Computed values

CaBi (space group #194) (+0.8% biaxial strain parallel to (0001)) was studied in r²SCAN, where its cell volume per atom equals 35.3 Å^3/atom. Nb$_6$CuAg$_3$ (space group #38) was studied in PET-OMat-S (machine-learned potential), where its transverse elastic wave velocity in the polycrystal equals 2.353 km/s and its θ$_D$^el equals 302.6 K. Within GGA-PBEsol, CsK$_3$H$_4$S$_4$ (space group #160) is found to have a direction-averaged optical dielectric constant of 2.980, a polarization-averaged long-wavelength refractive index of 1.726 and a linear birefringence (e-ray index minus o-ray index) of -0.077. Within SevenNet-l3i5 (machine-learned potential), FePt2Sb (space group I4/mmm) is found to have a lowest ω$_{opt}$(Γ) (< 0 if imaginary) of 67.48 cm^-1.